Relaxed structures from a DFT study of these cases:
- bis(ethylcyclopentadienyl)ruthenium adsorbed on bare cubic TaN(100), distorted
- the reaction Ru(EtCp)2 → Ru(EtCp)* + EtCp* (Ru(EtCp)2 = bis(ethylcyclopentadienyl)ruthenium) on bare cubic TaN(100), distorted
- the reaction Ru(EtCp)2 → C14H17Ru* + H* (by C-H scission, on the surface's metal atoms; Ru(EtCp)2 = bis(ethylcyclopentadienyl)ruthenium) on bare cubic TaN(100), distorted
- the reaction Ru(EtCp)2 → C14H17Ru* + H* (by C-H scission, with the H going to the surface's N; Ru(EtCp)2 = bis(ethylcyclopentadienyl)ruthenium) on bare cubic TaN(100), distorted

They can include metastable forms and reference structures, such as a clean host or a free molecule. Learned potentials proposed many of the starting structures, and made any amorphous part.

A slab (C14H18N48RuTa48), relaxed in r2SCAN+rVV10 with the first 32 atoms held:
129
Lattice="12.4087 0 0 0 12.4087 0 0 0 27.5" pbc="T T F"
N 0 0 6
N 3.102 0 6
N 6.204 0 6
N 9.306 0 6
Ta 1.551 1.551 6
Ta 4.653 1.551 6
Ta 7.755 1.551 6
Ta 10.858 1.551 6
N 0 3.102 6
N 3.102 3.102 6
N 6.204 3.102 6
N 9.306 3.102 6
Ta 1.551 4.653 6
Ta 4.653 4.653 6
Ta 7.755 4.653 6
Ta 10.858 4.653 6
N 0 6.204 6
N 3.102 6.204 6
N 6.204 6.204 6
N 9.306 6.204 6
Ta 1.551 7.755 6
Ta 4.653 7.755 6
Ta 7.755 7.755 6
Ta 10.858 7.755 6
N 0 9.306 6
N 3.102 9.306 6
N 6.204 9.306 6
N 9.306 9.306 6
Ta 1.551 10.858 6
Ta 4.653 10.858 6
Ta 7.755 10.858 6
Ta 10.858 10.858 6
N 4.696 1.353 8.041
N 1.536 1.736 8.041
Ta 9.202 0.07 8.125
N 7.728 1.74 8.096
Ta 9.471 3.073 8.113
N 1.585 4.456 8.078
N 7.758 4.483 8.133
N 4.591 4.805 8.111
N 10.821 4.822 8.092
Ta 9.124 6.219 8.127
N 4.61 7.583 8.116
N 10.856 7.562 8.145
N 1.582 7.94 8.144
N 7.764 7.946 8.139
Ta 3.302 9.314 8.141
Ta 9.492 9.283 8.114
N 1.608 10.693 8.106
N 7.829 10.703 8.127
N 10.843 11.026 8.102
N 4.635 11.066 8.113
Ta 0.149 0.032 8.228
Ta 2.944 0.055 8.193
N 10.888 1.418 8.17
Ta 3.286 3.04 8.171
Ta 12.256 3.078 8.162
Ta 0.118 6.198 8.236
Ta 2.904 6.202 8.17
Ta 6.283 6.205 8.215
Ta 6.086 9.325 8.197
Ta 12.317 9.3 8.224
Ta 6.346 0.015 8.286
Ta 6.038 3.085 8.259
Ta 1.517 4.745 10.191
Ta 4.772 4.746 10.23
Ta 10.971 4.692 10.166
Ta 7.617 4.789 10.238
Ta 4.779 7.701 10.236
Ta 7.649 7.679 10.238
Ta 10.957 7.79 10.241
Ta 10.982 10.746 10.198
Ta 1.459 10.839 10.196
Ta 4.707 10.816 10.205
Ta 7.635 10.907 10.214
Ta 1.414 1.497 10.342
Ta 7.732 1.483 10.254
N 9.366 3.125 10.26
N 3.069 3.154 10.337
Ta 1.454 7.762 10.258
N 9.351 12.34 10.315
N 12.252 0.034 10.441
Ta 4.686 1.603 10.392
N 12.322 3.051 10.377
N 3.094 6.242 10.441
N 9.305 6.22 10.403
N 3.126 9.29 10.385
N 9.323 9.29 10.362
N 3.087 12.377 10.394
N 6.275 3.141 10.531
N 6.239 9.309 10.636
N 6.124 12.403 10.615
N 12.384 6.229 10.721
N 0.039 9.29 10.795
N 6.199 6.222 10.94
Ta 10.63 1.529 11.006
H 4.634 1.771 12.168
H 0.835 4.296 12.309
C 1.183 1.448 12.533
H 7.848 1.572 12.473
C 8.981 1.558 12.484
H 2.525 4.021 12.835
H 9.468 3.745 12.92
H 0.86 11.671 12.971
H 9.44 11.809 13.066
C 9.617 2.71 13.211
C 1.476 3.985 13.157
C 0.926 0.282 13.335
C 9.585 0.449 13.298
Ru 11.539 1.537 13.476
C 1.138 2.557 13.466
H 1.458 5.998 13.935
C 1.238 4.984 14.277
C 9.858 0.92 14.625
C 9.893 2.348 14.578
H 0.197 4.958 14.606
C 0.77 0.646 14.704
C 0.898 2.055 14.783
H 1.876 4.772 15.136
H 10.523 4.2 15.401
H 10.022 0.31 15.504
H 8.014 4.13 15.513
H 0.571 12.383 15.526
H 0.81 2.65 15.68
C 10.007 3.294 15.729
C 8.628 3.661 16.284
H 10.62 2.847 16.517
H 8.1 2.771 16.632
H 8.715 4.355 17.121

A slab (C14H18N48RuTa48), relaxed in r2SCAN+rVV10 with the first 32 atoms held:
129
Lattice="12.4087 0 0 0 12.4087 0 0 0 27.5" pbc="T T F"
N 0 0 6
N 3.102 0 6
N 6.204 0 6
N 9.306 0 6
Ta 1.551 1.551 6
Ta 4.653 1.551 6
Ta 7.755 1.551 6
Ta 10.858 1.551 6
N 0 3.102 6
N 3.102 3.102 6
N 6.204 3.102 6
N 9.306 3.102 6
Ta 1.551 4.653 6
Ta 4.653 4.653 6
Ta 7.755 4.653 6
Ta 10.858 4.653 6
N 0 6.204 6
N 3.102 6.204 6
N 6.204 6.204 6
N 9.306 6.204 6
Ta 1.551 7.755 6
Ta 4.653 7.755 6
Ta 7.755 7.755 6
Ta 10.858 7.755 6
N 0 9.306 6
N 3.102 9.306 6
N 6.204 9.306 6
N 9.306 9.306 6
Ta 1.551 10.858 6
Ta 4.653 10.858 6
Ta 7.755 10.858 6
Ta 10.858 10.858 6
N 4.559 1.312 8.092
N 10.804 1.398 8.14
N 1.669 1.705 8.106
N 7.924 1.728 8.104
Ta 9.456 3.18 8.128
N 1.599 4.469 8.106
N 4.656 4.784 8.115
N 10.932 4.838 8.116
Ta 2.894 6.201 8.118
Ta 9.16 6.173 8.116
N 4.555 7.558 8.081
N 10.801 7.648 8.098
N 1.608 7.951 8.117
N 1.501 10.677 8.099
N 7.583 10.697 8.082
N 4.753 11.049 8.073
N 10.948 11.039 8.121
Ta 0.164 0.033 8.185
Ta 6.352 0.125 8.151
Ta 6.112 3.03 8.197
Ta 3.347 3.062 8.194
Ta 12.354 3.092 8.203
N 7.708 4.512 8.152
Ta 0.155 6.232 8.164
N 7.774 7.887 8.165
Ta 6.024 9.226 8.152
Ta 12.303 9.307 8.244
Ta 3.247 9.354 8.193
Ta 9.373 9.402 8.159
Ta 2.933 12.34 8.171
Ta 9.198 12.341 8.187
Ta 6.297 6.198 8.401
Ta 1.44 1.643 10.229
Ta 11.012 1.667 10.238
Ta 1.446 4.544 10.22
Ta 11.024 4.554 10.223
N 9.519 6.191 10.192
Ta 1.414 7.87 10.219
Ta 10.951 7.854 10.205
Ta 1.453 10.793 10.223
Ta 4.572 10.772 10.154
Ta 10.944 10.786 10.232
Ta 7.82 10.96 10.15
Ta 7.704 1.475 10.299
Ta 4.855 1.599 10.298
N 3.001 6.196 10.27
Ta 4.624 7.723 10.257
N 6.144 12.285 10.294
N 9.404 0.037 10.427
N 3.136 3.093 10.409
N 6.309 3.161 10.41
N 9.353 3.15 10.352
Ta 4.715 4.755 10.353
N 9.273 9.278 10.436
N 6.216 9.368 10.428
N 3.091 12.405 10.361
N 12.4 0 10.538
Ta 7.684 4.8 10.505
N 0.008 6.221 10.503
Ta 7.608 7.704 10.463
N 3.049 9.292 10.527
N 12.39 9.338 10.883
N 0.03 3.093 10.97
N 7.589 6.268 11.789
Ru 5.631 6.341 12.13
H 4.896 11.514 12.545
H 2.014 5.812 12.589
C 7.107 0.901 12.665
H 7.576 12.332 12.737
C 5.664 1.104 12.79
H 3.361 8.181 12.913
C 7.748 2.103 13.034
H 3.694 0.272 13.078
H 8.818 2.256 13.094
C 5.509 2.451 13.215
H 2.747 4.323 13.193
C 4.742 12.393 13.205
C 6.766 3.058 13.344
C 4.088 7.495 13.328
H 4.551 2.915 13.419
C 2.563 5.377 13.436
H 6.96 4.095 13.569
C 3.863 6.105 13.593
H 5.802 8.843 13.847
C 5.35 7.862 13.894
C 5.002 5.635 14.317
H 0.741 4.946 14.533
C 5.903 6.709 14.495
C 4.989 11.932 14.642
H 5.129 4.635 14.7
C 1.686 5.471 14.685
H 6.022 11.605 14.774
H 1.465 6.513 14.922
H 4.328 11.104 14.908
H 6.879 6.643 14.953
H 4.811 0.345 15.338
H 2.19 5.031 15.547

A slab (C14H18N48RuTa48), relaxed in r2SCAN+rVV10 with the first 32 atoms held:
129
Lattice="12.4087 0 0 0 12.4087 0 0 0 27.5" pbc="T T F"
N 0 0 6
N 3.102 0 6
N 6.204 0 6
N 9.306 0 6
Ta 1.551 1.551 6
Ta 4.653 1.551 6
Ta 7.755 1.551 6
Ta 10.858 1.551 6
N 0 3.102 6
N 3.102 3.102 6
N 6.204 3.102 6
N 9.306 3.102 6
Ta 1.551 4.653 6
Ta 4.653 4.653 6
Ta 7.755 4.653 6
Ta 10.858 4.653 6
N 0 6.204 6
N 3.102 6.204 6
N 6.204 6.204 6
N 9.306 6.204 6
Ta 1.551 7.755 6
Ta 4.653 7.755 6
Ta 7.755 7.755 6
Ta 10.858 7.755 6
N 0 9.306 6
N 3.102 9.306 6
N 6.204 9.306 6
N 9.306 9.306 6
Ta 1.551 10.858 6
Ta 4.653 10.858 6
Ta 7.755 10.858 6
Ta 10.858 10.858 6
N 4.627 1.349 8.086
N 10.862 1.383 8.135
N 1.635 1.699 8.109
N 7.817 1.769 8.089
Ta 9.495 3.126 8.115
N 1.614 4.464 8.1
N 4.604 4.842 8.115
N 10.881 4.838 8.135
Ta 9.165 6.213 8.142
N 4.593 7.601 8.106
N 10.847 7.577 8.147
N 7.755 7.912 8.129
N 1.563 7.974 8.087
Ta 9.45 9.316 8.082
N 1.493 10.65 8.083
N 10.877 11.024 8.137
N 4.725 11.069 8.063
Ta 2.941 12.359 8.149
Ta 9.141 12.403 8.129
Ta 0.154 -0.001 8.221
Ta 6.407 0.029 8.173
Ta 3.319 3.099 8.168
Ta 6.087 3.109 8.22
Ta 12.339 3.094 8.213
N 7.779 4.489 8.156
Ta 0.162 6.21 8.183
Ta 2.903 6.215 8.153
Ta 6.289 6.202 8.227
Ta 6.074 9.315 8.192
Ta 3.269 9.353 8.168
N 7.738 10.716 8.161
Ta 12.216 9.279 8.296
Ta 7.692 1.426 10.205
Ta 1.445 1.606 10.224
Ta 4.695 1.633 10.177
Ta 10.998 1.661 10.237
Ta 1.468 4.544 10.22
Ta 11.012 4.524 10.238
Ta 4.784 4.732 10.241
Ta 1.533 7.741 10.192
Ta 4.791 7.655 10.22
N 9.141 9.359 10.163
Ta 4.636 10.787 10.156
Ta 1.529 10.893 10.189
N 9.386 0 10.263
Ta 7.642 4.774 10.265
Ta 7.655 7.676 10.264
Ta 10.919 10.762 10.329
N 3.078 0.036 10.425
N 3.132 3.126 10.435
N 9.344 3.1 10.358
N 3.097 6.18 10.399
N 9.318 6.186 10.366
Ta 10.93 7.828 10.418
N 3.135 9.255 10.441
N 6.069 12.391 10.394
N 0.002 6.188 10.486
N 6.211 9.345 10.462
N 6.264 3.102 10.581
N 0.142 9.318 10.556
N 12.379 12.382 10.559
Ta 7.739 10.977 10.752
N 0.042 3.097 10.942
N 6.188 6.196 10.95
Ru 9.501 9.377 12.111
H 11.324 6.937 12.344
H 10.407 1.008 12.485
H 1.342 7.993 12.587
H 7.344 1.008 12.691
H 0.989 10.527 12.735
C 7.746 12.404 12.803
C 11.03 7.821 12.947
H 5.851 11.215 12.934
C 6.932 11.204 12.852
H 2.638 10.016 13.206
C 9.004 12.127 13.385
C 10.103 0.708 13.514
H 8.97 7.072 13.466
C 1.096 8.512 13.537
C 1.579 9.958 13.468
C 7.768 10.187 13.454
C 9.818 7.686 13.749
C 12.054 8.322 13.843
H 7.373 9.256 13.837
C 9.028 10.766 13.82
H 11.707 11.707 13.803
H 9.717 1.636 13.95
H 12.125 0.966 14.231
C 11.332 0.217 14.257
H 1.698 7.988 14.289
H 1.431 10.457 14.428
H 9.729 10.356 14.538
C 10.129 8.084 15.059
C 11.475 8.491 15.1
H 11.097 0 15.301
H 9.443 8.092 15.895
H 11.987 8.879 15.974
